| Formula | Symmetry | Theory | Remark | Result |
|---|---|---|---|---|
| HfZr3Au2 | P4mm | SevenNet-l3i5 (machine-learned potential) | - | Hill shear modulus 30.74 GPa; VRH-averaged elastic modulus E 85.23 GPa; elastic tensor component C11 160.1 GPa; elastic tensor component C12 99.80 GPa; elastic tensor component C13 114.2 GPa; elastic tensor component C33 151.1 GPa |
| Cd2MnNbO6 | C2 | MACE-MPA-0 (machine-learned potential) | not the ground state | Hill shear modulus 51.72 GPa; VRH-averaged elastic modulus E 135.0 GPa; Γ-point frequency of the computational cell's topmost phonon branch 704.7 1/cm; Voigt-Reuss-Hill Poisson ratio ν_VRH 0.305; speed of sound (longitudinal, polycrystalline) 5.421 km s⁻¹; speed of sound (shear waves, polycrystal) 2.871 km s⁻¹ |
| CuCdGaS3 | Cm | r²SCAN | - | Hill shear modulus 27.42 GPa; VRH-averaged elastic modulus E 73.06 GPa; Voigt-Reuss-Hill Poisson ratio ν_VRH 0.332; speed of sound (longitudinal, polycrystalline) 4.884 km s⁻¹; speed of sound (shear waves, polycrystal) 2.449 km s⁻¹; elastic-constant Debye temperature TD 297.9 K |
| Hg2Cd3S4Te | Imm2, no. 44 | PBEsol | - | Hill shear modulus 14.91 GPa; VRH-averaged elastic modulus E 41.10 GPa; Voigt-Reuss-Hill Poisson ratio ν_VRH 0.378; speed of sound (longitudinal, polycrystalline) 3.500 km s⁻¹; speed of sound (shear waves, polycrystal) 1.552 km s⁻¹; elastic-constant Debye temperature TD 174.5 K |
| La6PSb5 | C2/m, no. 12 | PET-OMat-S (machine-learned potential) | - | Hill shear modulus 28.49 GPa; VRH-averaged elastic modulus E 72.51 GPa; Voigt-Reuss-Hill Poisson ratio ν_VRH 0.272; speed of sound (longitudinal, polycrystalline) 3.885 km s⁻¹; speed of sound (shear waves, polycrystal) 2.173 km s⁻¹; elastic-constant Debye temperature TD 222.8 K |
| Ag4Cd2SnPbTe8 | Amm2 | SevenNet-l3i5 (machine-learned potential) | - | Hill shear modulus 9.45 GPa; VRH-averaged elastic modulus E 25.81 GPa; Γ-point frequency of the computational cell's topmost phonon branch 161.5 1/cm; mixing enthalpy with respect to I-42m Ag2CdSnTe4 and I-42m Ag2CdPbTe4 1.777 meV/atom; Voigt-Reuss-Hill Poisson ratio ν_VRH 0.365; speed of sound (longitudinal, polycrystalline) 2.766 km s⁻¹ |
| Mg3Y3Rh2Zn | P-62m | PET-OMAD-S (machine-learned potential) | - | Hill shear modulus 29.87 GPa; VRH-averaged elastic modulus E 78.83 GPa; elastic tensor component C11 105.8 GPa; elastic tensor component C12 50.16 GPa; elastic tensor component C13 62.14 GPa; elastic tensor component C33 95.51 GPa |
| AgCu4Pd2 | Cm, no. 8 | PET-OMat-S (machine-learned potential) | - | Hill shear modulus 39.43 GPa; VRH-averaged elastic modulus E 108.0 GPa; Γ-point frequency of the computational cell's topmost phonon branch 213.5 1/cm; mixing enthalpy with respect to C2/m Pd2Ag5 and C2/m Pd2Cu5 38.03 meV/atom; Voigt-Reuss-Hill Poisson ratio ν_VRH 0.370; speed of sound (longitudinal, polycrystalline) 4.386 km s⁻¹ |
| CrW5Pt2 | P-4m2 | SevenNet-0 (machine-learned potential) | - | Hill shear modulus 58.66 GPa; VRH-averaged elastic modulus E 165.5 GPa; Γ-point frequency of the computational cell's topmost phonon branch 236.2 1/cm; mixing enthalpy with respect to Pm-3n Cr3Pt and Pm-3n W3Pt -1.318 meV/atom; Voigt-Reuss-Hill Poisson ratio ν_VRH 0.411; speed of sound (longitudinal, polycrystalline) 4.628 km s⁻¹ |
| InBiAg2S4 | Pmn2_1, no. 31 | PET-MAD-S 1.6 (machine-learned potential) | - | Hill shear modulus 8.56 GPa; VRH-averaged elastic modulus E 23.90 GPa; Voigt-Reuss-Hill Poisson ratio ν_VRH 0.397 |
| MgZn3SeTe3 | Cm | PET-OMAD-S (machine-learned potential) | - | Hill shear modulus 19.55 GPa; VRH-averaged elastic modulus E 51.44 GPa; Voigt-Reuss-Hill Poisson ratio ν_VRH 0.316; speed of sound (longitudinal, polycrystalline) 3.771 km s⁻¹; speed of sound (shear waves, polycrystal) 1.956 km s⁻¹; elastic-constant Debye temperature TD 215.4 K |
| PbZr2Ba3O9 | P-3m1, no. 164 | PBEsol | - | Hill shear modulus 84.37 GPa; VRH-averaged elastic modulus E 213.0 GPa; elastic tensor component C11 258.4 GPa; elastic tensor component C12 90.72 GPa; elastic tensor component C13 98.58 GPa; elastic tensor component C33 250.2 GPa |